{"formula": "rock-salt lead selenide", "sg": "Fm-3m", "case": "molybdenum atom occupying a lead lattice site", "xc": "r2SCAN+rVV10 with HSE06 band edges", "remark": "a further charge may be stable; this method missed its lab check", "lowest stable charge [e]": 0.00}